Calculated properties

ordered Ga0.5Al0.5Sb (I-42d, No. 122), (101) facet, outermost layer half a plane of Sb, subsurface Ga, Sb and Al, from the bulk band edges by r2SCAN+rVV10 → ionization potential (IP) 4.72 eV